Computed values

DFT-LDA gives hexagonal Mg1 Pb1 Se2 (#187) (remark: doubtful) an average DOS within approximately ±0.2 eV of the Fermi level of 0.306 states/eV per atom.